First-principles data

reaction Ni(tmeda)* → Ni* + tmeda* on Si-terminated NiSi2(111) precovered with 15.6 Ni per nm², 1.15 nm² cell, tmeda: tetramethylethylenediamine
functional: harmonic transition-state theory on RPBE//rev-vdW-DF2
remark: the barrier may be too high, as the path starts above the reactants' lowest state; the saddle has no imaginary mode on a rigid slab; the program warned about an electronic state
log10 of the forward rate constant in s⁻¹ (200 °C): 1.8
log10 of the forward rate constant in s⁻¹ (300 °C): 3.5
log10 of the forward rate constant in s⁻¹ (400 °C): 4.7
log10 of the backward rate constant in s⁻¹ (300 °C, per site at unit coverages): 5.1